Relaxed structures from a DFT study of the reaction O-H* + LaCp3 → O-La(C5H5)2* + CpH (first ligand exchange) on hydroxylated α-Al2O3(0001), with 15.3 bridging OH per nm²

They can include metastable forms, forms that only their symmetry keeps from distorting, and reference structures, such as a clean host or a free molecule. Many lattices were held, and may come from another functional. Learned potentials proposed many of the starting structures, and made any amorphous part.

A slab (49 Al, 10 C, 30 H, 1 La and 84 O atoms), relaxed in r2SCAN+rVV10 with the first 35 atoms held:
174
Lattice="12.5758 0 0 -6.2879 10.891 0 0 0 25" pbc="T T F"
Al 0.001 0 6
Al 8.085 1.556 6
Al 3.594 3.112 6
Al -0.897 4.668 6
Al 7.187 6.224 6
Al 2.696 7.78 6
Al -1.796 9.335 6
O 11.002 0.59 6.137
O 1.299 1.069 6.137
O 3.871 1.453 6.137
O 6.511 2.146 6.137
O 9.383 2.625 6.137
O -0.621 3.009 6.137
O 2.019 3.702 6.137
O 4.892 4.181 6.137
O 7.464 4.565 6.137
O -2.472 5.258 6.137
O 0.401 5.737 6.137
O 2.972 6.121 6.137
O 5.612 6.814 6.137
O -4.091 7.293 6.137
O -1.519 7.677 6.137
O 1.121 8.369 6.137
O 3.994 8.848 6.137
O 6.565 9.233 6.137
O -3.37 9.925 6.137
O -0.498 10.404 6.137
O 2.074 10.788 6.137
Al 5.39 1.038 7.002
Al 0.899 2.594 7.002
Al 8.984 4.149 7.002
Al 4.492 5.705 7.002
Al 0.001 7.261 7.002
Al -4.49 8.817 7.002
Al 3.594 10.373 7.002
Al 2.695 0.52 7.278
Al 10.781 2.076 7.278
Al 6.289 3.631 7.278
Al 1.796 5.187 7.281
Al -2.694 6.741 7.277
Al 5.39 8.299 7.28
Al 0.9 9.855 7.278
O 4.28 0.067 8.282
O 6.789 0.557 8.277
O 9.601 0.929 8.275
O -0.212 1.622 8.277
O 2.299 2.116 8.276
O 5.107 2.487 8.278
O 7.868 3.176 8.275
O 10.38 3.669 8.27
O 0.616 4.047 8.28
O 3.374 4.737 8.284
O 5.885 5.226 8.273
O 8.698 5.6 8.27
O -1.113 6.292 8.277
O 1.399 6.786 8.28
O 4.203 7.153 8.284
O 6.969 7.848 8.275
O -3.093 8.339 8.274
O -0.28 8.713 8.28
O 2.48 9.4 8.284
O 4.993 9.894 8.278
O -4.771 10.269 8.276
Al 8.091 1.555 9.147
Al 3.595 3.111 9.147
Al 7.185 6.22 9.142
Al -1.796 9.333 9.145
Al 0.006 0.003 9.151
Al -0.905 4.666 9.16
Al 2.693 7.779 9.158
Al 5.392 1.034 9.607
Al 0.897 2.599 9.609
Al 8.983 4.147 9.604
Al 4.482 5.709 9.611
Al -0.004 7.265 9.6
Al -4.493 8.822 9.602
Al 3.602 10.374 9.607
O -0.619 3.235 10.45
O 7.46 4.787 10.445
O -2.287 5.136 10.45
O 8.29 7.185 10.444
O 8.369 0.12 10.455
O 11.194 0.482 10.463
O 1.122 0.972 10.466
O 3.873 1.676 10.464
O 6.699 2.026 10.46
O 9.195 2.515 10.454
O 2.207 3.585 10.474
O 4.703 4.078 10.461
O 0.211 5.652 10.46
O 2.958 6.34 10.49
O 5.796 6.703 10.458
O -1.524 7.905 10.457
O 1.306 8.25 10.484
O 3.819 8.739 10.463
O 6.574 9.467 10.458
O -3.181 9.819 10.458
O -0.674 10.291 10.474
Al 2.702 0.52 11.386
Al 10.782 2.085 11.38
Al 6.299 3.626 11.371
Al 1.746 5.17 11.398
Al -2.722 6.721 11.353
Al 5.418 8.309 11.388
Al 0.925 9.853 11.368
Al -0.013 0.039 11.722
Al 8.068 1.573 11.716
Al 3.583 3.134 11.708
Al -0.872 4.684 11.75
Al 7.154 6.241 11.708
Al 2.733 7.793 11.73
Al -1.82 9.342 11.705
O 6.943 0.419 12.601
H 4.849 0.59 12.633
O 9.606 1.101 12.564
O -0.417 1.563 12.617
H 0.307 2.215 12.644
O 5.124 2.664 12.551
O 7.664 3.091 12.613
O -2.04 3.553 12.587
H 8.421 3.703 12.647
O 0.633 4.32 12.636
O 3.165 4.682 12.609
O 6.051 5.097 12.59
H 3.918 5.303 12.635
O 8.683 5.761 12.552
O -1.395 6.224 12.566
O 4.265 7.317 12.559
O 6.781 7.771 12.609
O -2.972 8.232 12.572
H 7.551 8.367 12.632
O -0.27 8.825 12.607
O 2.288 9.323 12.607
O 5.155 9.789 12.6
H 3.03 9.953 12.647
O -4.757 10.461 12.567
O -2.196 10.866 12.622
O 2.489 2.015 12.656
H -0.789 6.963 12.67
O 1.638 6.723 12.75
H 0.851 7.289 12.813
H 7.353 0.16 13.433
H 2.967 1.673 13.42
H -1.642 3.284 13.422
H 6.476 4.799 13.402
H 5.528 9.506 13.44
H 9.77 1.378 13.467
H 5.311 2.934 13.452
H 8.846 6.014 13.462
H 4.398 7.53 13.484
H -2.693 7.976 13.454
H -0.174 9.234 13.473
H -4.61 10.724 13.476
H -1.97 4.977 14.431
H 4.95 5.455 14.501
La 1.564 4.87 14.667
H 4.344 2.868 15.094
H -0.872 7.289 15.189
C -1.297 5.103 15.261
C 4.361 5.1 15.332
C 4.025 3.759 15.622
C -0.708 6.322 15.654
H -1.13 3.052 16.121
C -0.842 4.097 16.139
C 3.769 5.916 16.322
H 3.858 6.994 16.394
C 3.233 3.752 16.798
C 0.087 6.077 16.799
C 0.001 4.703 17.097
C 3.093 5.081 17.233
H 2.844 2.872 17.297
H 0.649 6.816 17.354
H 0.493 4.195 17.914
H 2.552 5.409 18.108
